Calculated properties

The (001) facet of orthorhombic BaAu2GeSe4 (I222, #23) (top layer AuSe2, then BaGe, from the bulk band edges) was studied in HSE, where its electron affinity χ equals 4.05 eV.
Within HSE, the (010) facet of open-framework Si (Si24) (Cmcm, #63) (top layer Si, then Si and Si, from the bulk band edges) is found to have an electron affinity χ of 4.07 eV. In experiments on Si (Fd-3m), the electron affinity is 4.05 eV (bulk).
The (001) facet of m-ZrO2 (top layer O, then O and Zr, from the bulk band edges) was studied in r²SCAN, where its electron affinity χ equals 3.34 eV. Measurements on ZrO2 (phase not stated) find an electron affinity of 2.5 eV.
Within r²SCAN, the (100) facet of orthorhombic Ba2IrO5 (Pnma, #62) (top layer Ba (out of BaIr), then 2 O, O, Ir (out of BaIr) and BaO, from the bulk band edges) is found to have an electron affinity χ of 3.71 eV.
Within r²SCAN+rVV10, the (10-1) surface of PbSe2 (C2/m) (ending in Se over Se and Pb, from the bulk band edges) is found to have an electron affinity χ of 4.69 eV.
Within r²SCAN, the (11-23) facet of rhombohedral CaMg3(CO3)4 (R32, #155) (top layer half a plane of O, then half a plane of C, Ca, half a plane of O, O, O, half a plane of Mg, C, 2 O, 2 O (out of 3 O) and Mg, from the bulk band edges) is found to have an electron affinity χ of 1.29 eV.
Within r²SCAN+U, the (010) facet of triclinic BaTi8O16 (P-1, #2) (top layer half a plane of Ba, then 2 O, from the bulk band edges) is found to have an electron affinity χ of 2.95 eV.
Within HSE, the (011) facet of orthorhombic CuCrHfS4 (Imma, #74) (top layer half a plane of Cr, then Cu, from the bulk band edges) is found to have an electron affinity χ of 4.08 eV.
The (110) facet of monoclinic Ag2CdSiSeS3 (Cm, #8) (top layer half a plane of Se, then Cd, from the bulk band edges) was studied in HSE, where its electron affinity χ equals 4.04 eV.
The (101) facet of orthorhombic Rb7Au5O2 (Immm, #71) (top layer half a plane of Rb, then Au, from the bulk band edges) was studied in r²SCAN, where its electron affinity χ equals 1.57 eV.
Within r²SCAN, the (11-1) facet of clinopyroxene CaZnGe2O6 (C2/c, #15) (top layer Ge, then O, from the bulk band edges) is found to have an electron affinity χ of 3.87 eV.
The (110) facet of monoclinic AgSnO(AsO4) (C2/c, #15) (top layer O, then AgOAs, from the bulk band edges) was studied in HSE, where its electron affinity χ equals 5.55 eV.
The (0001) facet of trigonal LiPdGaF6 (P-31c, #163) (top layer half a plane of Pd, then 3 F, from the bulk band edges) was studied in r²SCAN, where its electron affinity χ equals 6.05 eV.
The (010) facet of orthorhombic BiCuPdS3 (P212121, #19) (top layer BiCuPdS3, then BiCuPdS3, pattern: 1 of 2 that end so, from the bulk band edges) was studied in r²SCAN, where its electron affinity χ equals 4.70 eV.
The (100) facet of monoclinic KAsOF4 (P21/c, #14) (top layer K, then F, from the bulk band edges) was studied in HSE, where its electron affinity χ equals 2.43 eV.
The (20-1) facet of monoclinic FeV2Se4 (Cm, #8) (top layer Se, then Se and Fe, from the bulk band edges) was studied in r²SCAN, where its electron affinity χ equals 5.35 eV.
The (100) surface of BiNbO4 (C2/c) (ending in half a plane of Bi over O, from the bulk band edges) was studied in r²SCAN, where its electron affinity χ equals 2.15 eV.
The (100) facet of rutile MgF2 (top layer F, then Mg, from the bulk band edges) was studied in r²SCAN, where its electron affinity χ equals 2.38 eV.
Within HSE, the (100) facet of monoclinic Sr3MoN4 (C2/c, #15) (top layer N, then N and Sr, from the bulk band edges) is found to have an electron affinity χ of 1.89 eV.
Within HSE, the (110) facet of monoclinic Cu2ZnSiTe2S2 (C2, #5) (top layer half a plane of Zn, then S, from the bulk band edges) is found to have an electron affinity χ of 4.13 eV.
The (110) facet of orthorhombic ZnVO3 (Cmcm, #63) (top layer Zn, then 3 O, from the bulk band edges) was studied in r²SCAN+U, where its electron affinity χ equals 3.01 eV.
Within r²SCAN, the (102) facet of tetragonal TmBi2O4Cl (P4/mmm, #123) (top layer O, then O and Bi, from the bulk band edges) (remark: 4f levels left out) is found to have an electron affinity χ of 4.08 eV.
Within HSE, the (110) surface of MgZnS2 (Pna21) (ending in MgS over ZnS, from the bulk band edges) is found to have an electron affinity χ of 2.85 eV.
Within HSE, the (011) facet of triclinic In(SeO3)(OH) (P-1, #2) (top layer SeO (out of SeO2), then O, O (out of SeO2) and InO, from the bulk band edges) is found to have an electron affinity χ of 2.69 eV.